First-principles data

rhombohedral GaInNSb [R3m] by LDA => density of states within about 0.2 eV of the Fermi energy 0.204 states/eV per atom
Ti2GeSi [C222] by PBEsol => density of states within about 0.2 eV of the Fermi energy 0.388 states/eV per atom, mean magnitude of the group velocity on the Fermi surface 3.722 10⁵ m/s
tetragonal Cs₂AgAsBr₆ [P4/mmm] by PBE => density of states within about 0.2 eV of the Fermi energy 0.134 states/eV per atom
Cu3Au-type TiPt₃ by WC (remark: doubtful) => density of states within about 0.2 eV of the Fermi energy 0.370 states/eV per atom